Calculated properties

With LDA, we obtain for tetragonal Rb2HgSnSe4 (I-42m) (remark: without LO-TO splitting) a top optical phonon of 237 cm⁻¹.

With r2SCAN, we obtain for cubic Re3Si (Fm-3m) (remark: without LO-TO splitting) a top optical phonon of 249 cm⁻¹.

With MACE-MPA-0 (machine-learned potential), we obtain for orthorhombic Hf2MoCoIr2Si3 (Amm2) (remark: without LO-TO splitting) a top optical phonon of 359 cm⁻¹.

Calculations on CsHBr2 (I4/mcm) with LDA (remark: without LO-TO splitting) yield a top optical phonon of 1085 cm⁻¹.

With MACE-MPA-0 (machine-learned potential), we obtain for monoclinic Co2PdNi6 (C2/m) (remark: without LO-TO splitting) a top optical phonon of 247 cm⁻¹.

Calculations on InAl3PSb3 (R3m) with PET-OMAD-S (machine-learned potential) (remark: without LO-TO splitting) yield a top optical phonon of 411 cm⁻¹.

Calculations on tetragonal Pt3FePdNi3 (P4mm) with MACE-MPA-0 (machine-learned potential) (remark: without LO-TO splitting) yield a top optical phonon of 241 cm⁻¹.

With PET-MAD-S 1.6+D3(BJ) (machine-learned potential), we obtain for orthorhombic SiCl2F3I (Cmce) (at 0.5 GPa) (remark: without LO-TO splitting) a top optical phonon of 1018 cm⁻¹.